DFT-r2SCAN gives interstitial Si in GdScO2 [R-3m] a V(host + one Si atom) − V(host) of 8.7 Å^3 and a change in total magnetic moment of the cell on adding one Si atom of 1.65 μB. r2SCAN+rVV10 gives interstitial Si in HgCd4Te5 [R3m] a V(host + one Si atom) − V(host) of 14.5 Å^3 and a change in total magnetic moment of the cell on adding one Si atom of 0.00 μB. DFT-r2SCAN predicts that the Si interstitial (Si_i) in orthorhombic Y3IrO [Cmcm, No. 63] has a V(host + one Si atom) − V(host) of 33.2 Å^3 and a change in total magnetic moment of the cell on adding one Si atom of 0.00 μB. DFT-r2SCAN predicts that interstitial Si (Si_i) in tetragonal Mn4Si7 [P-4c2, No. 116] has a V(host + one Si atom) − V(host) of 16.6 Å^3 and a change in total magnetic moment of the cell on adding one Si atom of 0.05 μB. DFT-r2SCAN gives interstitial Si in Hf4SiN3 [P63/mmc] a V(host + one Si atom) − V(host) of 11.2 Å^3 and a change in total magnetic moment of the cell on adding one Si atom of 0.00 μB. DFT-r2SCAN predicts that interstitial Si in CoGa2Al6 [P-62m] has a V(host + one Si atom) − V(host) of 23.4 Å^3 and a change in total magnetic moment of the cell on adding one Si atom of 0.00 μB. DFT-r2SCAN predicts that the Si interstitial (Si_i) in tetragonal Sc3Ge2 [P4/mbm, No. 127] has a V(host + one Si atom) − V(host) of 14.6 Å^3 and a change in total magnetic moment of the cell on adding one Si atom of 0.77 μB. DFT-r2SCAN predicts that the Si interstitial (Si_i) in orthorhombic Ni3B [Pnma, No. 62] (remark: with one B atom pushed out of its site) has a V(host + one Si atom) − V(host) of 14.8 Å^3. r2SCAN+rVV10 predicts that the Si interstitial (Si_i) in trigonal Mg4CdTe5 [P3m1, No. 156] has a V(host + one Si atom) − V(host) of 15.3 Å^3 and a change in total magnetic moment of the cell on adding one Si atom of 0.00 μB. DFT-r2SCAN gives the Si interstitial (Si_i) in rhombohedral Sc2O3 [R-3c, No. 167] a V(host + one Si atom) − V(host) of 18.2 Å^3 and a change in total magnetic moment of the cell on adding one Si atom of 1.26 μB.